Calculated properties

NbW3Si8 (space group Cmmm), +2% uniaxial strain along [010] by PBEsol → volume per atom 13.8 Å³ per atom
AuIn3 (space group Immm) by MACE-MPA-0 (machine-learned potential) (remark: without LO-TO splitting) → highest-frequency Γ mode without LO–TO splitting 121 1/cm
2H-indium(III) arsenide, under uniaxial strain of +2% in the [1-100] direction by PBEsol+D3(BJ) → lowest optical-branch frequency at the BZ center (negative for an imaginary mode) 35.44 1/cm
PdPtTe2 (space group P-3m1) by r2SCAN → density of states within about 0.2 eV of the Fermi energy 0.485 states/eV per atom